Simulation summary

| compound | case | functional | remark | result |
|---|---|---|---|---|
| bare (0001) face of ruthenium | HfCl4 adsorbed on a full inhibitor layer of hexafluoroacetylacetone (enol) (bound by Hhfac → C5HO2F6* + ½ H2; 2.5 per nm²), less one molecule per cell,, 1.57 nm² surface unit cell, gas-phase pressure of 10 Pa | transition-state theory on optB88-vdW//r2SCAN+rVV10 | not checked against measurements; with estimated vibrations | log10 θ_mol,eq (fractional, non-reactive) at 250 °C 0.0 |
| bare (110) face of molybdenum | MoOCl4 adsorbed on a full inhibitor layer of butanal (bound by butanal → C4H7O* + ½ H2; 5.9 per nm²), less one molecule per cell,, 1.54 nm² surface unit cell, gas-phase pressure of 10 Pa | transition-state theory on rev-vdW-DF2//r2SCAN+rVV10 | not checked against measurements; it binds more strongly between the inhibitors; the adsorbed precursor is ionized, so this holds only at about one per cell; with estimated vibrations | log10 θ_mol,eq (fractional, non-reactive) at 400 °C -1.8 |
| amorphous SiO₂ with 4.1×10¹⁴ OH/cm² | tricarbonyl(2,3-dimethylbutadiene)ruthenium adsorbed on a full inhibitor layer of bis(dimethylamino)dimethylsilane (bound by SiMe2(NMe2)2 + H* → SiC4H12N* + C2H7N; 2.1 per nm²), less one molecule per cell,, 1.45 nm² surface unit cell, gas-phase pressure of 10 Pa | transition-state theory on HSE06-D3(BJ)//r2SCAN+rVV10 | not checked against measurements; one patch of a glass that a learned potential made; the reference layer relaxed to a lower form; the slab has a lower form; with estimated vibrations | log10 θ_mol,eq (fractional, non-reactive) at 250 °C -8.5 |
| amorphous HfO₂ with 6.7×10¹⁴ OH/cm² | methoxo(methyl)bis(methylcyclopentadienyl)hafnium adsorbed on a full inhibitor layer of butylphosphonic acid (bound by BuPO3H2 + OH* → PC4H10O3* + H2O; 3.3 per nm²), less one molecule per cell,, 1.19 nm² surface unit cell, gas-phase pressure of 10 Pa | transition-state theory on r2SCAN+rVV10 | not checked against measurements; one patch of a glass that a learned potential made; with estimated vibrations | log10 θ_mol,eq (fractional, non-reactive) at 250 °C -3.6 |
| bare (111) face of copper | HfCl4 adsorbed on a full inhibitor layer of diethyl sulfide (bound by Et2S → C4H9S* + ½ H2; 2.7 per nm²), 1.48 nm² surface unit cell, gas-phase pressure of 10 Pa | transition-state theory on r2SCAN+rVV10 | not checked against measurements; the inhibitors move aside, over an unknown barrier; with estimated vibrations | log10 θ_mol,eq (fractional, non-reactive) at 250 °C -2.6 |
| amorphous TiO₂ with 4.1×10¹⁴ OH/cm² | H2 adsorbed on a full inhibitor layer of (dimethylamino)trimethylsilane (bound by SiMe3(NMe2) + H* → SiC3H9* + C2H7N; 3.4 per nm²), 1.46 nm² surface unit cell, gas-phase pressure of 10 Pa | transition-state theory on optB88-vdW//r2SCAN+rVV10 | r2SCAN+rVV10 missed its lab check on layers' densities and losses; one patch of a glass that a learned potential made | log10 θ_mol,eq (fractional, non-reactive) at 250 °C -7.8 |
| amorphous Si₃N₄, surface groups: 4.3 NH₂/nm² + 4.3 NH/nm² | SiH4 adsorbed, 1.16 nm² surface unit cell, gas-phase pressure of 10 Pa | transition-state theory on r2SCAN+rVV10 | not checked against measurements; one patch of a glass that a learned potential made; the slab has a lower form | log10 θ_mol,eq (fractional, non-reactive) at 250 °C -7.6 |
| bare TiN(100) | tetrakis(dimethylamido)molybdenum adsorbed on a full inhibitor layer of acetylacetone (enol) (bound by Hacac → C5H7O2* + ½ H2; 3.4 per nm²), less one molecule per cell,, 1.78 nm² cell, gas at 10 Pa | transition-state theory on optB88-vdW//r2SCAN+rVV10 | not checked against measurements; with estimated vibrations | log10 θ_mol,eq (fractional, non-reactive) at 250 °C -7.6 |
| amorphous Ta₂O₅ with 4.7×10¹⁴ OH/cm² | MoO2Cl2 adsorbed on a full inhibitor layer of butylphosphonic acid (bound by BuPO3H2 + OH* → PC4H10O3* + H2O; 4.7 per nm²), 1.27 nm² surface unit cell, gas-phase pressure of 10 Pa | transition-state theory on rev-vdW-DF2//r2SCAN+rVV10 | not checked against measurements; one patch of a glass that a learned potential made; the slab has a lower form; with estimated vibrations | log10 θ_mol,eq (fractional, non-reactive) at 400 °C -10.3 |
| bare W(110) | dichlorobis(cyclopentadienyl)hafnium adsorbed on a full inhibitor layer of acetylacetone (enol) (bound by Hacac → C5H7O2* + ½ H2; 2.7 per nm²), less one molecule per cell,, 1.48 nm² cell, gas at 10 Pa | transition-state theory on r2SCAN+rVV10 | not checked against measurements; with estimated vibrations | log10 θ_mol,eq (fractional, non-reactive) at 250 °C 0.0 |
| bare (111) face of platinum | MoCl5 adsorbed on a full inhibitor layer of aniline (bound by aniline → aniline*; 1.8 per nm²), less one molecule per cell,, 1.67 nm² surface unit cell, gas-phase pressure of 10 Pa | transition-state theory on optB88-vdW//r2SCAN+rVV10 | not checked against measurements; with estimated vibrations | log10 θ_mol,eq (fractional, non-reactive) at 400 °C 0.0 |
| amorphous Al₂O₃ with 7.2×10¹⁴ OH/cm² | bis(ethylcyclopentadienyl)ruthenium adsorbed on a full inhibitor layer of aniline (bound by aniline + OH* → C6H6N* + H2O; 4.5 per nm²), 1.11 nm² surface unit cell, gas-phase pressure of 10 Pa | transition-state theory on r2SCAN+rVV10 | not checked against measurements; one patch of a glass that a learned potential made; the slab has a lower form; with estimated vibrations | log10 θ_mol,eq (fractional, non-reactive) at 250 °C -8.6 |
| hydroxylated m-ZrO₂(1̄11) with 4.5 × 10¹⁴ bridging OH/cm² | tricarbonyl(trimethylenemethane)ruthenium adsorbed on a full inhibitor layer of acetylacetone (enol) (bound by Hacac + OH* → C5H7O2* + H2O; 3.0 per nm²), less one molecule per cell,, 1.33 nm² surface unit cell, gas-phase pressure of 10 Pa | transition-state theory on optB88-vdW//r2SCAN+rVV10 | not checked against measurements; the reference layer relaxed to a lower form; with estimated vibrations | log10 θ_mol,eq (fractional, non-reactive) at 250 °C -7.2 |
| Cu₂O(100) model of the Cu native oxide, with 5.6 bridging OH sites per nm² | tetrakis(dimethylamido)titanium adsorbed, 1.43 nm² surface unit cell, gas-phase pressure of 10 Pa | transition-state theory on optB88-vdW//r2SCAN+rVV10 | not checked against measurements | log10 θ_mol,eq (fractional, non-reactive) at 250 °C -4.0 |